DFT results

Crystal  Symmetry  System  Theory  Remark  Calculated band-gap energy [eV]
Cd4ZnS5  Imm2  (010) surface, 10.2 Å film  HSEsol  -  2.56
InGaV2O8  P2, #3  -  mBJ  -  2.59
Ir2Pt(100) surface  I4/mmm, #139  film 9.6 angstroms in thickness  optB86b-vdW  -  0.00
ordered Hf0.6Zr0.4Se2  C2/m, #12  -  vdW-DF3-opt1  -  0.36
BaSr2TeS2  Cc, #9  -  HSE12s  -  2.70
Mg2Pd5Ag5  C2/m  -  r²SCAN  -  0.00
LaTaGe  P4/nmm  (100) surface, 6.1 Å film  BEEF-vdW  -  0.00
LiNi2Si  Fm-3m, #225  -  optB88-vdW  -  0.00
TiVO4(110) surface  I41md, #109  film 11.4 angstroms in thickness  GGA-PBEsol  -  0.00
inverse trirutile WV2O6(001) surface  -  film 17.2 angstroms in thickness  HSE  doubtful: the cells may differ in a second way, such as a distortion that only some of them made, so their differences needn't come from the stated change  0.35
CoCu8(101) surface  I4/mmm, #139  film 9.7 angstroms in thickness  HSE  -  0.00
VMo(311) surface  Fd-3m, #227  film 11.0 angstroms in thickness  HSE  -  0.00